Relaxed structures from a DFT study of In on Cd's site in Mg3CdTe4 (P-43m)

They can include metastable forms and reference structures, such as a clean host or a free molecule. Learned potentials proposed many of the starting structures, and made any amorphous part.

A periodic cell (Cd5InMg18Te24, net moment 1 μB), relaxed in DD-RSH-CAM:
48
Lattice="6.4584 -6.4584 6.4584 6.4584 -6.4584 -6.4584 6.4584 12.9167 0" pbc="T T T"
Te 11.295 -1.603 -4.815
Te 8.088 1.62 -4.816
Te 8.186 -4.723 -4.748
Te 11.19 4.731 -4.728
Mg 9.722 -6.443 -3.217
Mg 6.465 -3.191 -3.214
Mg 9.695 0.012 -3.22
Mg 6.469 3.236 -3.233
Mg 12.928 3.203 -3.203
Mg 9.665 6.472 -3.204
Te 8.098 -8.074 -1.658
Te 4.844 -4.824 -1.651
Te 14.574 -1.637 -1.66
Te 4.821 1.655 -1.651
Te 11.305 -4.81 -1.631
Te 8.105 -1.618 -1.626
Te 11.286 1.634 -1.618
Te 8.09 4.827 -1.627
Mg 9.673 -9.667 -0.021
Cd 6.472 -6.452 -0.005
Cd 12.937 -6.47 -0.021
Mg 16.118 -3.258 -0.009
Mg 3.265 -3.231 -0.018
Mg 9.696 -3.225 -0.008
In 0.009 -0.005 0
Cd 6.471 0.037 -0.012
Cd 12.93 -0.027 -0.009
Mg 9.698 3.245 -0.001
Mg 3.266 3.272 -0.008
Cd 6.455 6.484 -0.013
Te 11.296 -8.101 1.605
Te 8.105 -4.809 1.629
Te 4.826 -1.607 1.611
Te 11.284 -1.642 1.637
Te 14.569 1.626 1.609
Te 8.108 1.659 1.636
Te 11.289 4.833 1.633
Te 8.096 8.124 1.608
Mg 9.727 -6.442 3.185
Mg 6.471 -3.189 3.187
Mg 9.698 0.012 3.21
Mg 6.462 3.241 3.221
Mg 12.925 3.209 3.187
Mg 9.671 6.473 3.189
Te 8.185 -8.162 4.714
Te 4.764 -4.739 4.724
Te 8.117 -1.633 4.798
Te 11.28 1.651 4.801
